| Crystal | Space group | Method | Calculated band gap [eV] |
|---|---|---|---|
| Cs2NiCoO4 | I-4 | r²SCAN+U | 1.34 |